With r²SCAN+SOC, we obtain for the point defect Pb_Ag in AgInSn2 [No. 123] (sublattice concentration 1/9) a density of electronic states g(E) within roughly 0.4 eV on either side of the Fermi level of 0.397 states/eV per atom.